First-principles data

With r2SCAN meta-GGA, we obtain for YbHOSe (space group P21/m) an avg. NN distance at the Yb site (3 neighbors) of 2.288 angstrom.